DFT results

Calculations on InAl2P3 in Cmc21, orthorhombic with r²SCAN+rVV10 yield a bulk modulus of 85 GPa.

With r²SCAN+rVV10, we obtain for SnGe6 in R-3 a bulk modulus of 67 GPa.